First-principles data

r²SCAN gives an O atom (bonded to 4 Zn; 3.86 Å from the defect) at an O vacancy (charge 0; the missing O was bonded to 1 Ga and 3 Zn; nearest metals Zn at 1.5 Å, Zn at 1.6 Å, Zn at 1.6 Å, Ga at 2.6 Å and Zn at 3.2 Å) in Ga-Zn-O in the amorphous phase (Ga:Zn at. ratio 1:5) (remark: such values missed their lab check; a learned potential made the glass) an electric quadrupole coupling constant C_Q of the O-17 nucleus of 3.51 MHz and a η_Q of 0.22. r²SCAN predicts that an O atom (bonded to 1 Ga and 2 Zn; 3.69 Å from the defect) at an O vacancy (charge +2; the missing O was bonded to 3 Ga; nearest metals Ga at 2.7 Å, Ga at 2.7 Å, Ga at 3.3 Å, Zn at 3.3 Å and Ga at 3.3 Å) in Ga-Zn-O in the amorphous phase (Ga:Zn at. ratio 2:1) (remark: such values missed their lab check; a learned potential made the glass) has an electric quadrupole coupling constant C_Q of the O-17 nucleus of 4.92 MHz and a η_Q of 0.83. r2SCAN with semicore states predicts that an O atom (bonded to 1 Ga and 2 Zn at 1.81 to 1.96 Å) in amorphous Ga-Zn oxide (Ga:Zn = 1:1) (defect-free, quenched sample 3) (remark: such values missed their lab check; a learned potential made the glass) has an electric quadrupole coupling constant C_Q of the O-17 nucleus of 4.99 MHz. r2SCAN with semicore states gives an O atom (bonded to 3 In and 1 Ga at 1.92 to 2.46 Å) in amorphous In-Ga oxide (In:Ga = 2:1) (defect-free, quenched sample 4) (remark: such values missed their lab check; a learned potential made the glass) an electric quadrupole coupling constant C_Q of the O-17 nucleus of -2.05 MHz. LAK on r2SCAN geometries gives an O atom (bonded to 4 Zn; 2.99 Å from the defect) at an O vacancy (charge 0; the missing O was bonded to 1 In and 3 Zn; nearest metals Zn at 1.5 Å, Zn at 2.0 Å, Zn at 2.4 Å, In at 2.5 Å and Zn at 3.1 Å) in In-Zn-O in the amorphous phase (In:Zn at. ratio 1:5) (remark: such values missed their lab check; a learned potential made the glass) an electric quadrupole coupling constant C_Q of the O-17 nucleus of 1.32 MHz. LAK on r2SCAN geometries predicts that an O atom (bonded to 1 In and 2 Ga; 3.01 Å from the defect) at an O vacancy holding one H (charge +1; as H on metal; the missing O was bonded to 2 Ga; nearest metals Ga at 1.8 Å, Ga at 2.4 Å, Zn at 2.7 Å, Ga at 2.9 Å and Zn at 3.0 Å) in amorphous In-Ga-Zn oxide (In:Ga:Zn = 1:4:1) (remark: such values missed their lab check; a learned potential made the glass) has an electric quadrupole coupling constant C_Q of the O-17 nucleus of 5.03 MHz. LAK on r2SCAN geometries predicts that an O atom (bonded to 4 In; 3.97 Å from the defect) at interstitial H (charge -1; as H on metal; nearest metals In at 1.8 Å, In at 2.1 Å, In at 2.3 Å, In at 2.8 Å and In at 3.5 Å) in In-Ga-O in the amorphous phase (In:Ga at. ratio 3:1) (remark: such values missed their lab check; a learned potential made the glass; usually not the lowest form at this charge) has an electric quadrupole coupling constant C_Q of the O-17 nucleus of -1.41 MHz. LAK on r2SCAN geometries predicts that an O atom (bonded to 1 In, 1 Ga and 1 Zn at 1.82 to 2.09 Å) (the higher in coupling of 2 such) in amorphous multicomponent oxide with In, Ga and Zn cations in a mole ratio of 3:1:1 (sample 8, generated by quenching, no defect introduced) (remark: such values missed their lab check; a learned potential made the glass) has an electric quadrupole coupling constant C_Q of the O-17 nucleus of 4.33 MHz. HSE06 on r2SCAN geometries gives an O atom (bonded to 4 In; 2.83 Å from the defect) at an O vacancy holding one H (charge +1; as H on metal; the missing O was bonded to 3 In; nearest metals In at 2.0 Å, In at 2.5 Å, In at 3.2 Å, In at 3.3 Å and Ga at 3.5 Å) in amorphous multicomponent oxide with In, Ga and Zn cations in a mole ratio of 3:2:1 (remark: such values missed their lab check; a learned potential made the glass) an electric quadrupole coupling constant C_Q of the O-17 nucleus of -3.03 MHz. r²SCAN gives an O atom (bonded to 1 In, 1 Ga and 2 Zn; 2.85 Å from the defect) at an O vacancy holding two H (charge +2; as one H on metal and a hydroxyl; the missing O was bonded to 1 Ga and 3 Zn; nearest metals Zn at 1.8 Å, Zn at 1.9 Å, Ga at 2.2 Å, Zn at 2.9 Å and Ga at 3.3 Å) in amorphous multicomponent oxide with In, Ga and Zn cations in a mole ratio of 1:3:2 (remark: such values missed their lab check; a learned potential made the glass) an electric quadrupole coupling constant C_Q of the O-17 nucleus of -1.48 MHz and a η_Q of 0.40. LAK on r2SCAN geometries gives an O atom (bonded to 2 In and 1 Ga; 3.09 Å from the defect) at an O vacancy (charge +2; the missing O was bonded to 2 In and 2 Ga; nearest metals Ga at 2.4 Å, In at 2.5 Å, Ga at 2.6 Å, In at 2.9 Å and In at 3.6 Å) in amorphous multicomponent oxide with In, Ga and Zn cations in a mole ratio of 2:3:1 (remark: such values missed their lab check; a learned potential made the glass) an electric quadrupole coupling constant C_Q of the O-17 nucleus of 4.07 MHz. HSE06 on r2SCAN geometries gives an O atom (bonded to 2 In and 1 Zn; 3.48 Å from the defect) at interstitial H (charge -1; as H on metal; nearest metals In at 1.8 Å, In at 2.3 Å, In at 2.5 Å, In at 3.1 Å and In at 3.1 Å) in In-Zn-O in the amorphous phase (In:Zn at. ratio 5:1) (remark: such values missed their lab check; a learned potential made the glass; usually not the lowest form at this charge; includes a lasting rearrangement of the glass) an electric quadrupole coupling constant C_Q of the O-17 nucleus of 4.63 MHz. LAK on r2SCAN geometries gives an O atom (bonded to 2 In and 2 Zn; 3.40 Å from the defect) at an O vacancy (charge 0; the missing O was bonded to 1 In and 3 Zn; nearest metals In at 1.5 Å, Zn at 1.9 Å, Zn at 2.2 Å, Zn at 2.9 Å and Zn at 3.3 Å) in In-Zn-O in the amorphous phase (In:Zn at. ratio 1:1) (remark: such values missed their lab check; a learned potential made the glass) an electric quadrupole coupling constant C_Q of the O-17 nucleus of 2.23 MHz. r2SCAN with semicore states predicts that an O atom (bonded to 4 In at 2.09 to 2.28 Å) in amorphous multicomponent oxide with In, Ga and Zn cations in a mole ratio of 10:1:1 (sample 7, generated by quenching, no defect introduced) (remark: such values missed their lab check; a learned potential made the glass) has an electric quadrupole coupling constant C_Q of the O-17 nucleus of 2.30 MHz. r²SCAN predicts that an O atom (bonded to 1 In, 1 Ga and 1 Zn; 3.05 Å from the defect) at an O vacancy (charge 0; the missing O was bonded to 2 In and 2 Zn; nearest metals In at 1.9 Å, In at 1.9 Å, Zn at 2.2 Å, Zn at 2.3 Å and Ga at 3.4 Å) in InGaZnO4 (amorphous, quench rate = 3 K/ps) (remark: such values missed their lab check; a learned potential made the glass) has an electric quadrupole coupling constant C_Q of the O-17 nucleus of 4.68 MHz and a η_Q of 0.07. LAK on r2SCAN geometries gives an O atom (bonded to 1 In and 3 Zn; 3.69 Å from the defect) at interstitial H (charge -1; as a hydroxyl; nearest metals Zn at 2.7 Å, In at 2.7 Å, Zn at 2.8 Å, Zn at 3.1 Å and Zn at 3.1 Å) in In-Zn-O in the amorphous phase (In:Zn at. ratio 1:2) (remark: such values missed their lab check; a learned potential made the glass; it may ionize in a larger cell; metals trap two of the electrons, and in HSE06 such forms are almost never as stable as charge +1; includes a lasting rearrangement of the glass) an electric quadrupole coupling constant C_Q of the O-17 nucleus of 2.60 MHz.